Simulation summary

| Formula | Case | Functional | Remark | Result |
|---|---|---|---|---|
| the sublimation 1/2 Zn2(C10H24N3O)2(Et)2(s) → ZnC12H29N3O(g) (C10H24N3O has SMILES CN(C)CC([O-])(CN(C)C)CN(C)C) | molecular crystal, space group P-1, 1 formula unit per primitive cell | PBE0-D4//rev-vdW-DF2 | the same calculation in rev-vdW-DF2 missed its lab check on differences between like compounds | vibrationless sublimation energy Δ$_{sub}$E at 0 K 120.8 kJ mol⁻¹; sublimation enthalpy ΔH$_{sub}$ at 298 K 116.6 kJ mol⁻¹ |
| InGaZnO$_{4}$ with an amorphous structure | O atom (neighbours Ga at 1.85 Å (which has 4 O), In at 2.05 Å (5 O), Zn at 2.09 Å (5 O); 2.68 Å from the defect) at an O vacancy (charge +2; the missing O was bonded to 1 In, 1 Ga and 1 Zn; nearest metals Ga at 2.3 Å, In at 2.5 Å, Zn at 2.7 Å, Ga at 2.7 Å and Ga at 3.2 Å), broadening = 1 eV, energy calibrated to expt. ZnO peak | r²SCAN with half a core hole | not checked against measurements; a learned potential made the glass | O K-edge absorption intensity at the top of peak 1 of 3 (as a cross section) 1.19 Mb; σ$_{abs}$ at O K-edge peak 2 of 3 0.89 Mb; peak absorption cross section σ$_{peak}$ at the oxygen K edge (3rd peak out of 3) 0.55 Mb |
| gaseous Se(SH)⁻ | singlet, anion of: (sulfanyl)selenium | ωB97X-D3(BJ) | - | net atomic charge of selenium in the Hirshfeld scheme -0.70 e; Hirshfeld partial charge of the hydrosulfido ligand -0.30 e |
| the gas-phase reaction AlF3(NH2Me) → AlF3 + MeNH2 | - | PBE0-D3(BJ) | - | interatomic distance from aluminum to the nitrogen atom of the leaving ligand in the reactant 1.981 angstrom; total WMBO to the leaving ligand 0.40; reciprocal of the compliance constant of the bond that breaks 157 N/m; sum of Bader atomic charges over the leaving ligand in the reactant 0.06 e; D$_{e}$ (frozen fragment geometries) 223 kJ mol⁻¹ |
| a Si dangling bond (backed by three C) near the interface of nitrided SiO2 on the polar faces of 4H-SiC | 0.7 Å into the 4H-SiC from interface 1, the Si face, (0001), of 4H-SiC against nitrided SiO2, total charge 0, reaction: Si• + HF → Si-F + H | r2SCAN | one path at one site in one model; the reactants have a lower arrangement; the products have a lower arrangement; not checked against measurements | reaction energy (negative = exothermic) -0.11 eV |
| fluorosilicate glass (SiOF) with 7% F (modelled as Si36F8O68) | reaction Si-F + H2 → Si-H + HF of one molecule with one Si-F bond, at one 1.58 Å bond picked as typical, with the attacked Si bonded to F at 1.58, O at 1.60, O at 1.61 and O at 1.61 Å, and the leaving F to 1 Si | rev-vdW-DF2 on r²SCAN+rVV10 geometries | barely checked against measurements; the glass is a bond-switching model; probably about 0.2 eV too low, to judge by coupled cluster on molecules | TS energy (relative to the isolated molecule and bare glass) 2.46 eV; activation energy E$_{a}$ from the lowest-energy pre-reaction state at the bond 2.57 eV |
| the aqueous cleavage of the B-O bond of B(OH)2-OSi(OH)3 (a cluster model of borosilicate glass) by water (helped by NH3) | 3 further explicit waters, etchant at 1 mol/L, associative path | PBE0-D3(BJ)/SMD//B3LYP-D4 | this method missed its lab check; the change with temperature is unreliable | common logarithm of the transition-state theory (TST) rate per bond per second in 1 molar etchant at 80 °C 5.4 |
| the gas-phase dissociative ionization e⁻ + PtO3 → PtO2 + O⁺ + 2 e⁻ | - | r²SCAN-D4//ωB97X-D3(BJ) | not checked against measurements | thermochemical threshold at 0 K 16.80 eV |